ScTaB4 (Pmmm, orthorhombic), neutral H at an interstitial site, 24 atoms per supercell, pure elements as reference
functional: PW91
remark: doubtful: it includes the strain energy of another functional's geometry
ΔEf: 1.52 eV

manganese phosphorus trisulfide, nanosheet
functional: DFT-HSE06
remark: not the ground state
largest local spin magnetic moment μ_spin: 4.454 μ_B

2H-WSSe, nanosheet, number of layers: 3
functional: HSE06@PBE
remark: doubtful
E_vac − E_CBM: 5.00 eV

Ti3Cr2N5(100) (C2/m, monoclinic), 4.3 Å thin film
functional: DFT-PBEsol
DOS within ~0.2 eV of EF: 0.688 states/eV per atom
spin polarisation near the Fermi level: -3.38 %
largest local spin magnetic moment μ_spin: 0.811 μ_B

calcium hydride fluoride(110) (F-43m, cubic), 11.5 Å thin film
functional: DFT-PBE
ionization potential (IP): 4.86 eV

Hf2Zr4C3N3 (C2/m)
functional: SevenNet-0 (machine-learned potential)
V/N: 12.5 Å3/atom

palladium diselenide (Pa-3, cubic), Br on the Se site, sublattice concentration 1/16
functional: DFT-r2SCAN
DOS within ~0.4 eV of EF: 0.540 states/eV per atom

FeNiB2(010) (Pmn21, orthorhombic), 20.8 Å thin film
functional: DFT (LDA)
remark: doubtful
workfunction: 4.67 eV